1. Ga-on-Al substitutional defect near the amorphous Al₂O₃/amorphous InGa₃Zn₂O₈ heterointerface, layer: amorphous Al₂O₃, distance from interface 2: 4.8 Å, bonded atoms: 5 O: HSE06 (remark: one site in one model; shallow levels aren't counted) lowest-formation-energy charge state across the whole amorphous InGa₃Zn₂O₈ band gap 0.00 e